{"formula": "cobalt disilicide", "sg": "No. 225", "case": "isolated [100] nanowire with a diameter of 1.04 nm, made, 36 atoms per unit cell, composition Co12Si24", "xc": "PBEsol on rescaled r2SCAN geometries", "largest local magnetic moment on any atom [μB]": 0.82, "lowest signed atom-resolved magnetic moment (positive along the largest moment) [μB]": -0.01, "signed sum of atomic magnetic moments in the 36-atom cell [μB]": 2.52}